DFT results

Calculations on the (010) Mg2Zn4S3Te3 surface (Cm, no. 8) (6.2 Å thick film) with PBEsol yield a specific surface energy of 0.26 J/m2. Calculations on BaSrHf2O6 (Fm-3m) with PBE yield a volume of 14.5 Å3/atom. With PET-OMat-S (machine-learned potential), we obtain for a neutral Ga vacancy (site 1 of 4) in InGa2N3 (P3m1) (36-atom cell, from the pure elements) a formation enthalpy of 6.57 eV. With PBE, we obtain for As at the Se position (As_{Se}) (site 1 of 4) in ordered W0.75Mo0.25Se2 (Pmm2, no. 25) (1 of 16 replaced) a theoretical maximum bandgap in the neighbourhood of the Fermi energy of 0.545 eV and a theoretical energy gap between occupied and unoccupied states of 0.000 eV. Calculations on the (10-10) surface of LiIO3 (P63) (9.4 Å film) with PBEsol yield an average nearest-neighbor distance of 1.862 Å, a height difference between the highest and lowest nuclei in the film of 9.582 Å and a closest atom–atom distance of 1.805 Å. Calculations on the (110) LaB6 surface (Pm-3m, no. 221) (8.8 Å thick film) with r2SCAN yield a specific surface energy of 2.92 J/m2. Calculations on a neutral Li vacancy (V_{Li}) in Ag2LiCl2Br (P3m1, no. 156) (24 atoms/cell) with B3LYP yield a theoretical energy gap between occupied and unoccupied states of 0.000 eV and a largest local magnetic moment (spin contribution) of 0.172 Bohr magnetons. With optB86b-vdW, we obtain for TlInS2 (I222, no. 23) (remark: doubtful: the gap is so narrow that the bands may be inverted) a hole eff. mass (directional harmonic avg.) of 0.483 m0. Calculations on a neutral Ag vacancy (V_{Ag}) in Mg6AuAg (P4/mmm, no. 123) (32-atom supercell, elemental reference states) with PET-OMat-S (machine-learned potential) yield a formation enthalpy of 1.15 eV. With PBE, we obtain for TiVGeSi3 (C2, no. 5) an E_f of -0.43 eV/atom. In experiments on SnTe (Fm-3m), a = 6.313 Å (300 K) and the density is 6.445 g/cm³ (single crystal, 300 K). With PBE, we obtain for rock-salt SnTe (Fm-3m, no. 225) a lattice parameter along the a axis of 6.407 Å, a crystal density of 6.220 g/cm3, an average nearest-neighbor distance of 3.204 Å and a mean nearest-neighbour (NN) distance of tin for a coordination number of 6 of 3.204 Å. Calculations on Cd2Zn3S3Te2 (R3m) with PBEsol yield a theoretical band gap of 0.00 eV.